Task: estimate the r²SCAN+rVV10 result for C₈H₂₄AsGaSi₂ (space group P-1).
Answer: Ga 4s electron count per atom (filled states) 0.9, centre of gravity of the occupied Ga 4s states with respect to the top of the valence band -5.55 eV, Ga 4p electron count per atom (filled states) 1.6, Si 3p electron count per atom (filled states) 2.0, C 2p electron count per atom (filled states) 3.7 and centre of gravity of the occupied C 2p states with respect to the top of the valence band -4.17 eV

Task: estimate the r²SCAN+rVV10 result for Ba₅P₂O₂ (space group Ima2).
Answer: Ba 5p electron count per atom (filled states) 5.9, centre of gravity of the occupied Ba 5p states with respect to the top of the valence band -12.70 eV, P 3p electron count per atom (filled states) 4.8, centre of gravity of the occupied P 3p states with respect to the top of the valence band -0.69 eV, O 2p electron count per atom (filled states) 5.3 and centre of gravity of the occupied O 2p states with respect to the top of the valence band -2.47 eV

Task: estimate the r2SCAN meta-GGA result for Sr₂IrGa₃ (space group P6₃/mmc).
Answer: Ir 5d electron count per atom (filled states) 8.2, occupied Ir 5d band center relative to the Fermi level -2.37 eV, Ga 4s electron count per atom (filled states) 1.3, occupied Ga 4s band center relative to the Fermi level -6.16 eV, Ga 4p electron count per atom (filled states) 2.5 and occupied Ga 4p band center relative to the Fermi level -2.58 eV

Q: What does r²SCAN+rVV10 give for C₁₀H₉Mo₂N₃O₈ (space group P-1)?
A: The N 2p electron count per atom (filled states) is 3.3, the centre of gravity of the occupied N 2p states with respect to the top of the valence band is -5.12 eV, the H 1s electron count per atom (filled states) is 0.7 and the centre of gravity of the occupied H 1s states with respect to the top of the valence band is -5.93 eV.

Q: What does r2SCAN meta-GGA give for EuZn₂Sn₂ (space group P2₁/m)?
A: The Sn 5s electron count per atom (filled states) is 1.5, the occupied Sn 5s band center relative to the Fermi level is -7.75 eV, the Sn 5p electron count per atom (filled states) is 3.3 and the occupied Sn 5p band center relative to the Fermi level is -3.10 eV.

Task: estimate the r²SCAN+rVV10 result for CaAl2Te4 (space group P4/nbm).
Answer: Al 3p electron count per atom (filled states) 1.8, Te 5s electron count per atom (filled states) 1.7, centre of gravity of the occupied Te 5s states with respect to the top of the valence band -10.54 eV, Te 5p electron count per atom (filled states) 4.6 and centre of gravity of the occupied Te 5p states with respect to the top of the valence band -2.05 eV

Q: What does r2SCAN meta-GGA give for Sc₃CrS₆ (space group R-3)?
A: The Sc 3d electron count per atom (filled states) is 1.6, the Cr 3d electron count per atom (filled states) is 4.7, the centre of gravity of the occupied Cr 3d states with respect to the top of the valence band is -2.37 eV, the S 3p electron count per atom (filled states) is 4.8 and the centre of gravity of the occupied S 3p states with respect to the top of the valence band is -2.43 eV.

Q: What does r2SCAN meta-GGA give for Pr₃IrO₇ (space group Cmcm)?
A: The Pr 5d electron count per atom (filled states) is 1.2, the centre of gravity of the occupied Pr 5d states with respect to the top of the valence band is -3.34 eV, the Ir 5d electron count per atom (filled states) is 6.3, the centre of gravity of the occupied Ir 5d states with respect to the top of the valence band is -4.37 eV, the O 2p electron count per atom (filled states) is 4.9 and the centre of gravity of the occupied O 2p states with respect to the top of the valence band is -3.08 eV.

Q: What does r2SCAN meta-GGA give for Sr₅Pd₂Zn₅ (space group C2/m)?
A: The Pd 4d electron count per atom (filled states) is 9.7, the occupied Pd 4d band center relative to the Fermi level is -3.01 eV, the Zn 3d electron count per atom (filled states) is 10 and the occupied Zn 3d band center relative to the Fermi level is -7.38 eV.

Q: What does r2SCAN meta-GGA give for NaLaGa₄S₈ (space group Fddd)?
A: The La 5d electron count per atom (filled states) is 1.6, the La 4f electron count per atom (filled states) is 0.2, the centre of gravity of the occupied La 4f states with respect to the top of the valence band is -1.30 eV, the Ga 4s electron count per atom (filled states) is 0.9, the centre of gravity of the occupied Ga 4s states with respect to the top of the valence band is -7.07 eV and the Ga 4p electron count per atom (filled states) is 1.7.

Q: What does r2SCAN meta-GGA give for AgCuIrF6 (space group P42nm)?
A: The F 2p electron count per atom (filled states) is 5.6 and the occupied F 2p band center relative to the Fermi level is -5.53 eV.

Q: What does r2SCAN meta-GGA give for Y8CSe3S3 (space group R-3m)?
A: The Y 4d electron count per atom (filled states) is 2.1, the C 2p electron count per atom (filled states) is 3.3, the occupied C 2p band center relative to the Fermi level is -2.59 eV, the Se 4p electron count per atom (filled states) is 4.6, the occupied Se 4p band center relative to the Fermi level is -4.86 eV and the S 3p electron count per atom (filled states) is 4.6.

Q: What does r²SCAN+rVV10 give for NaLiBrCl (space group P6₃mc)?
A: The Br 4p electron count per atom (filled states) is 5.7, the centre of gravity of the occupied Br 4p states with respect to the top of the valence band is -0.99 eV, the Cl 3p electron count per atom (filled states) is 5.8 and the centre of gravity of the occupied Cl 3p states with respect to the top of the valence band is -0.74 eV.

Task: estimate the r2SCAN meta-GGA result for LaAgIn (space group P-62m).
Answer: La 5d electron count per atom (filled states) 2.2, occupied La 5d band center relative to the Fermi level -1.97 eV, La 4f electron count per atom (filled states) 0.1, occupied La 4f band center relative to the Fermi level -1.46 eV, Ag 4d electron count per atom (filled states) 9.7 and occupied Ag 4d band center relative to the Fermi level -5.32 eV

Task: estimate the r2SCAN meta-GGA result for Sc5Co4In (space group P4/mmm).
Answer: Sc 3d electron count per atom (filled states) 2.0, occupied Sc 3d band center relative to the Fermi level -1.68 eV, Co 3d electron count per atom (filled states) 7.9, occupied Co 3d band center relative to the Fermi level -1.75 eV, In 5s electron count per atom (filled states) 1.2 and occupied In 5s band center relative to the Fermi level -5.88 eV

Task: estimate the r2SCAN meta-GGA result for NbPt3 (space group Pmmn).
Answer: Nb 4d electron count per atom (filled states) 4.1, occupied Nb 4d band center relative to the Fermi level -3.47 eV, Pt 5d electron count per atom (filled states) 8.9 and occupied Pt 5d band center relative to the Fermi level -3.80 eV

Task: estimate the r2SCAN meta-GGA result for LiCaPdF6 (space group P42nm).
Answer: Pd 4d electron count per atom (filled states) 7.9, centre of gravity of the occupied Pd 4d states with respect to the top of the valence band -3.05 eV, F 2p electron count per atom (filled states) 5.7 and centre of gravity of the occupied F 2p states with respect to the top of the valence band -3.71 eV

Q: What does r2SCAN meta-GGA give for Yb₂Pd₃Ga₉ (space group C2/c)?
A: The Ga 4s electron count per atom (filled states) is 1.0, the occupied Ga 4s band center relative to the Fermi level is -6.69 eV, the Ga 4p electron count per atom (filled states) is 2.0 and the occupied Ga 4p band center relative to the Fermi level is -3.86 eV.

Q: What does r²SCAN+rVV10 give for Tl₉GdTe₆ (space group I4/m)?
A: The Tl 6s electron count per atom (filled states) is 1.8, the centre of gravity of the occupied Tl 6s states with respect to the top of the valence band is -5.18 eV, the Tl 6p electron count per atom (filled states) is 1.2, the Gd 5d electron count per atom (filled states) is 1.8, the Gd 4f electron count per atom (filled states) is 7.1 and the centre of gravity of the occupied Gd 4f states with respect to the top of the valence band is -5.67 eV.

Q: What does r2SCAN meta-GGA give for La₂MgS₃ (space group P-3m1)?
A: The La 5d electron count per atom (filled states) is 2.1, the La 4f electron count per atom (filled states) is 0.2, the occupied La 4f band center relative to the Fermi level is -2.76 eV, the S 3p electron count per atom (filled states) is 4.8 and the occupied S 3p band center relative to the Fermi level is -4.61 eV.

Task: estimate the r2SCAN meta-GGA result for Y₂ZnIn₂ (space group C2/m).
Answer: Y 4d electron count per atom (filled states) 2.1, occupied Y 4d band center relative to the Fermi level -1.69 eV, Zn 3d electron count per atom (filled states) 9.9, occupied Zn 3d band center relative to the Fermi level -7.42 eV, In 5s electron count per atom (filled states) 1.2 and occupied In 5s band center relative to the Fermi level -5.86 eV

Task: estimate the r2SCAN meta-GGA result for Sr₂ZnO₃ (space group Pnma).
Answer: Zn 3d electron count per atom (filled states) 9.9, centre of gravity of the occupied Zn 3d states with respect to the top of the valence band -4.88 eV, O 2p electron count per atom (filled states) 5.4 and centre of gravity of the occupied O 2p states with respect to the top of the valence band -1.40 eV

Q: What does r²SCAN+rVV10 give for In₁₅SnBi₄ (space group P4/mmm)?
A: The Sn 5p electron count per atom (filled states) is 2.3, the occupied Sn 5p band center relative to the Fermi level is -3.04 eV, the Bi 6s electron count per atom (filled states) is 1.8, the occupied Bi 6s band center relative to the Fermi level is -10.58 eV, the Bi 6p electron count per atom (filled states) is 3.0 and the occupied Bi 6p band center relative to the Fermi level is -2.84 eV.

Q: What does r2SCAN meta-GGA give for ZrNbO₄ (space group P2₁/c)?
A: The Zr 4d electron count per atom (filled states) is 1.7, the occupied Zr 4d band center relative to the Fermi level is -6.34 eV, the Nb 4d electron count per atom (filled states) is 2.7, the occupied Nb 4d band center relative to the Fermi level is -5.08 eV, the O 2p electron count per atom (filled states) is 4.9 and the occupied O 2p band center relative to the Fermi level is -5.47 eV.